r²SCAN predicts that FeCuBa₂O₃S (No. 129) (-2.4% (100) biaxial strain) has an average volume per atom of 16.2 Å^3/atom.
GGA-PBEsol gives Al4P2AsSb (P3m1) an average volume per atom of 23.1 Å^3/atom.
PET-MAD-S 1.6 (machine-learned potential) gives Pd₂IrGe₄ (No. 2) an average volume per atom of 17.0 Å^3/atom.
PET-OMAD-S+D3(BJ) (machine-learned potential) predicts that Ga₂SeTe₂ (No. 44) (+2.25% uniaxial deformation along [100]) has an average volume per atom of 27.2 Å^3/atom.